DFT results

At the rev-vdW-DF2 level, SiH4* → SiH3* + H* on Mo(110) precovered with 4.5 N(CH3)2/nm² (1.12 nm² cell) (remark: not checked against measurements; the layer rearranges into a higher form than its reference, and a lower one may exist; an adsorbed state may be short-lived; it may split as it lands) shows a reaction energy with each species adsorbed separately of -1.24 eV.
At the HSE06 ΔSCF on r2SCAN geometries level, a Ga atom (neighbours O at 1.86, 1.94, 2.02 and 2.07 Å; H at 1.61 Å; nearest metal Ga at 2.76 Å; 1.61 Å from the defect) at interstitial H (charge -1; as H on metal; nearest metals Ga at 1.6 Å, Zn at 1.7 Å, Ga at 3.1 Å, Ga at 3.1 Å and Ga at 3.1 Å) in amorphous InGaZnO4 of low density (5.53 g/cm³) (remark: not checked against measurements; a learned potential made the glass; usually not the lowest form at this charge; without the cell's charged background, about 0.2 eV higher per unit of positive charge) shows a ΔEB(Ga 2p) with respect to the pristine-film Ga average of -0.20 eV.
According to DD-PBE0 on r2SCAN+rVV10 geometries, Ruddlesden-Popper Ba2ZrO4 ((001) film at -2% biaxial strain, space group I4/mmm) (remark: not checked against measurements) has a calculated energy gap of 5.25 eV.
At the LAK on r2SCAN geometries level, a Ga atom (bonded to 5 O; 3.36 Å from the defect) at interstitial H (charge +1; as a hydroxyl; nearest metals In at 2.6 Å, In at 2.6 Å, In at 2.9 Å, In at 3.2 Å and Ga at 3.4 Å) in In-Ga-O in the amorphous phase (In:Ga at. ratio 2:1) (remark: such values missed their lab check; a learned potential made the glass) shows a ⁷¹Ga C_Q of 8.7 MHz.
According to r2SCAN meta-GGA, interstitial N next to interstitial O in diamond cubic Si (space group Fd-3m) (charge -1, Cs symmetry, local vibrational mode: the 2nd highest of 5) has a harmonic ¹⁶O → ¹⁸O isotope shift for the defect O atom of -5.1 cm^-1 and a harmonic ¹⁴N → ¹⁵N isotope shift for the defect N atom of -25.3 cm^-1.
According to RPBE//rev-vdW-DF2, BH adsorbed on Ru(10-15) (1.35 nm² cell) has an average formation energy per adsorbate at a coverage of 0.7 nm⁻², relative to gas-phase BH3 and H2 of -1.88 eV, an average formation energy per adsorbate at a coverage of 3.0 nm⁻², relative to gas-phase BH3 and H2 of -1.84 eV, an average formation energy per adsorbate at a coverage of 5.9 nm⁻², relative to gas-phase BH3 and H2 of -1.76 eV, an average formation energy per adsorbate at a coverage of 11.8 nm⁻², relative to gas-phase BH3 and H2 of -1.59 eV, an average formation energy per adsorbate at a coverage of 14.8 nm⁻², relative to gas-phase BH3 and H2 of -1.55 eV and an average formation energy per adsorbate at a coverage of 17.7 nm⁻², relative to gas-phase BH3 and H2 of -1.47 eV.
At the ωB97M-V without VV10//ωB97X-D3(BJ) level, gaseous PhCF3 (name: trifluoromethylbenzene) shows a net dipole moment of 2.86 D and a mean static electronic polarisability of 12.4 Å3.
At the r2SCAN meta-GGA level, an O atom (bonded to 2 In and 1 Zn; 2.61 Å from the defect) at interstitial H (charge +1; as a hydroxyl; nearest metals Zn at 2.7 Å, In at 2.7 Å, In at 2.9 Å, Zn at 3.0 Å and In at 3.2 Å) in In-Zn-O in the amorphous phase (In:Zn at. ratio 2:1) (remark: such values missed their lab check; a learned potential made the glass) shows an oxygen-17 quadrupolar coupling C_Q of 5.18 MHz and a η (EFG) of 0.49.